Calculated properties

crystal	space group	method	result
Sn$_{2}$Au$_{4}$Ba$_{3}$	C2/m	r²SCAN	orbital-resolved DOS at E$_{F}$ for Ba 5d (eV⁻¹ per Ba atom) 0.48; orbital-resolved DOS at E$_{F}$ for Au 5d (eV⁻¹ per Au atom) 0.11; orbital-resolved DOS at E$_{F}$ for Sn 5s (eV⁻¹ per Sn atom) 0.035; orbital-resolved DOS at E$_{F}$ for Sn 5p (eV⁻¹ per Sn atom) 1.46
CaGa2Al2	I4/mmm	r²SCAN	orbital-resolved DOS at E$_{F}$ for Ca 3d (eV⁻¹ per Ca atom) 0.26; orbital-resolved DOS at E$_{F}$ for Ga 4s (eV⁻¹ per Ga atom) 0.11; orbital-resolved DOS at E$_{F}$ for Ga 4p (eV⁻¹ per Ga atom) 0.22; orbital-resolved DOS at E$_{F}$ for Al 3p (eV⁻¹ per Al atom) 0.17